Computed values

- α-cristobalite SiO2(101) surface with 4.9 single silanol groups per nm², band of the Si-O stretch of OH bonded to Hf and Si (mixed with the torsion of OH bonded to Si; 2 modes per cell) at the reacting site before the step Hf-O-H* + ZnEt2 → Hf-O-ZnEt* + C2H6 (earlier: HfCl4 binds at O-H and loses Cl as HCl, then H2O replaces the grafted group's Cl with OH, releasing HCl (three times)), cell area 1.6 nm²: DFT-PBEsol (remark: such values missed their lab check in r2SCAN+rVV10) harmonic band position averaged over modes with intensities as weights 844 cm-1